Q: What does DD-PBE0 on HSE06 geometries give for the Fe(Zr) defect in baddeleyite (zirconia) (charge +2, spin 3, about C1 symmetry, nucleus: O with 1 Fe at 2.06 Å and 3 Zr at 2.12 to 2.24 Å, 2.06 Å from the atom with the most spin)?
A: The ¹⁷O A_iso is -11.3 MHz, the A_dip(¹⁷O) (A∥ = A_iso + 2A_dip) is -2.86 MHz, the ¹⁷O quadrupole coupling constant is -1.90 MHz and the spin density integrated over the atom's Voronoi cell is 0.121 electrons.

Q: What does PBEsol on HSE06 geometries give for the Oᵢ-Oᵢ associate in α-quartz silica (charge -1, spin 1/2, about C1 symmetry, nucleus: O with 2 Si at 1.61 to 1.64 Å, 2.42 Å from the atom with the most spin)?
A: The ¹⁷O A_iso is -1.18 MHz, the A_dip(¹⁷O) (A∥ = A_iso + 2A_dip) is -5.36 MHz, the ¹⁷O quadrupole coupling constant is -5.26 MHz and the spin density integrated over the atom's Voronoi cell is 0.030 electrons.

Q: What does DD-PBE0 on HSE06 geometries give for the B(Hf) defect in baddeleyite-type hafnium oxide (charge +1, spin 1, about C1 symmetry, nucleus: O with 3 Hf at 2.08 to 2.18 Å and 1 O at 2.19 Å, 4.69 Å from the atom with the most spin) (remark: a lower, rearranged state exists)?
A: The ¹⁷O A_iso is -27.2 MHz, the A_dip(¹⁷O) (A∥ = A_iso + 2A_dip) is -25.5 MHz, the ¹⁷O quadrupole coupling constant is -5.58 MHz and the spin density integrated over the atom's Voronoi cell is 0.314 electrons.

Task: estimate the DD-PBE0 on HSE06 geometries result for the Oᵢ-Oᵢ associate in alpha-alumina (charge -1, spin 1/2, about C1 symmetry, nucleus: O with 3 Al at 1.85 to 1.91 Å and 1 O at 1.90 Å, part of the defect and with the most spin) (remark: this charge is never the stable one).
Answer: ¹⁷O A_iso -46.9 MHz, A_dip(¹⁷O) (A∥ = A_iso + 2A_dip) -84.9 MHz, ¹⁷O quadrupole coupling constant -7.26 MHz and spin density integrated over the atom's Voronoi cell 0.480 electrons

Task: estimate the HSE result for the N(O) defect in IGZO (InGaZnO₄) in P2/m (Ga and Zn ordered in rows, charge 0, spin 1/2, on the O site with 2 Ga and 2 Zn at a mean 2.03 Å, about Cs symmetry, nucleus: O with 1 Ga at 1.95 Å and 3 In at 2.20 to 2.22 Å, 2.83 Å from the atom with the most spin, mean of 2 alike).
Answer: ¹⁷O A_iso -6.59 MHz, A_dip(¹⁷O) (A∥ = A_iso + 2A_dip) -4.11 MHz, ¹⁷O quadrupole coupling constant -1.41 MHz, EFG asymmetry parameter η 0.17, spin density integrated over the atom's Voronoi cell 0.022 electrons and net s-electron spin within the atom's projector augmented-wave sphere 0.001 electrons